First-principles data

A two-dimensional structure of GaSeTeTl in R3m, No. 160 (1 layer) was studied in SCAN (remark: doubtful), where its electron affinity equals 3.78 eV.
A two-dimensional structure of Br2Pb in Cmce, No. 64 (4 layers) was studied in PBE, where its electron affinity equals 4.29 eV.
A two-dimensional structure of alpha-OSn in P4/nmm, No. 129 (3 layers) was studied in PBE+D3(BJ), where its electron affinity equals 3.79 eV. When OSn (P4/nmm) is measured, the electron affinity is 3.8 eV (printed film about 4 nm thick, UPS).
Within PBE+D3, wurtzite ClCu(11-20) surface in P63mc, No. 186 (7.7 Å film) is found to have an electron affinity of 3.67 eV.
A two-dimensional structure of ordered PtS0.25Se1.75 in Pm, No. 6 (2 layers) was studied in vdW-DF-cx (remark: doubtful), where its electron affinity equals 4.66 eV.
Within PBE+D3(BJ), a two-dimensional structure of ordered W0.5Mo0.5Te2 in Cm, No. 8 (2 layers) (remark: doubtful) is found to have an electron affinity of 3.73 eV.
Within PBE, ordered Sn0.5Ge0.5(110) surface in F-43m, No. 216 (10.8 Å film, hydrogen-capped) is found to have an electron affinity of 4.21 eV.
A sheet of HfSSe in P3m1 (3 layers) was studied in PBE+D3(BJ) (remark: doubtful), where its electron affinity equals 5.12 eV.